DFT results

Task: estimate the HSE result for cubic NbIrCuAl (space group F-43m, cubic).
Answer: calculated smallest valence-to-conduction band gap at the same k-point 1.561 eV, shear modulus (VRH average) 52.01 GPa, isotropic Young's modulus in the Voigt–Reuss–Hill (VRH) scheme 144.4 GPa, stiffness matrix element C11 240.0 GPa, stiffness matrix element C12 204.0 GPa and stiffness matrix element C44 102.2 GPa

Task: estimate the r²SCAN result for Zr3NiO (space group Cmcm) (-1% biaxial strain in the (001) plane).
Answer: average volume per atom 15.8 Å³/atom

Task: estimate the DD-RSH-CAM result for monoclinic NaTaOCl$_{4}$ (space group C2, monoclinic) (-1.6% (100) biaxial strain).
Answer: calculated electronic band gap 5.19 eV

Task: estimate the HSE12s result for tetragonal Ca$_{2}$InSn (space group P4/mmm, tetragonal).
Answer: average volume per atom 28.1 Å³/atom

Task: estimate the GGA-PBEsol result for TaVIr2O8 (space group Immm) (-1% biaxial strain in the (001) plane).
Answer: average volume per atom 10.5 Å³/atom

Task: estimate the PET-OMAD-S (machine-learned potential) result for cubic Cs$_{2}$SrCdCl$_{6}$ (space group Fm-3m, cubic) (-0.8% (110) biaxial strain).
Answer: average volume per atom 31.2 Å³/atom

Q: What does PET-MAD-S 1.6 (machine-learned potential) give for tetragonal ZnGa$_{6}$SiN$_{8}$ (space group P-42m, tetragonal)?
A: The stiffness matrix element C44 is 158.6 GPa, the Voigt-Reuss-Hill Poisson ratio ν$_{VRH}$ is 0.255, the longitudinal sound speed in the polycrystalline material is 7.623 km s⁻¹, the polycrystalline shear wave velocity is 4.370 km s⁻¹ and the Debye characteristic temperature from elastic data is 647.4 K.

In the lab, SiC (cubic, F-43m) shows a smallest direct gap of 6.0 eV (300 K).
Q: What does MN12-SX give for 4H-SiC?
A: The calculated smallest valence-to-conduction band gap at the same k-point is 4.471 eV.

Task: estimate the PET-OMAD-S (machine-learned potential) result for In3AlSbAs3 (space group Pmm2).
Answer: Debye characteristic temperature from elastic data 241.4 K

Task: estimate the PET-OMAD-S (machine-learned potential) result for SrZnSn3 (space group I4mm).
Answer: wavenumber of the lowest-lying optical phonon at the Brillouin zone centre (negative if imaginary) 40.55 cm^-1

Task: estimate the rVV10 result for monoclinic SnZrS$_{2}$Te$_{2}$ (space group Cm, monoclinic).
Answer: B$_{0}$ 28 GPa

Task: estimate the rev-vdW-DF2 result for rhombohedral BaHfAs$_{2}$ (space group R-3m, rhombohedral) (remark: without LO-TO splitting).
Answer: highest-frequency Γ mode without LO–TO splitting 191 cm^-1

Q: What does r²SCAN give for monoclinic La$_{3}$YLu$_{2}$Se$_{3}$S$_{3}$ (space group Cm, monoclinic)?
A: The calculated electronic band gap is 0.00 eV.

Task: estimate the WC result for CdLaZnIn2 (space group I4mm).
Answer: formation energy -0.39 eV/atom

Task: estimate the r2SCAN+D3(BJ) result for monoclinic HfZr$_{2}$S$_{4}$Se$_{2}$ (space group Cm, monoclinic) (remark: doubtful).
Answer: electron band mass 0.63 m₀

Task: estimate the DFT-LDA result for cubic SrMg$_{2}$Y (space group Fm-3m, cubic).
Answer: DOS near E$_{F}$ (about ±0.2 eV) 1.106 states/eV per atom, avg. Fermi velocity v$_{F}$ 2.908 10⁵ m/s, shear modulus (VRH average) 16.80 GPa, isotropic Young's modulus in the Voigt–Reuss–Hill (VRH) scheme 43.04 GPa, stiffness matrix element C11 42.11 GPa and stiffness matrix element C12 28.10 GPa